Na4Cd2CS2 [P4/mmm]
functional: PET-OMat-S (machine-learned potential)
minimum optical phonon frequency ω_min at the Γ point (imaginary modes negative): 35.98 1/cm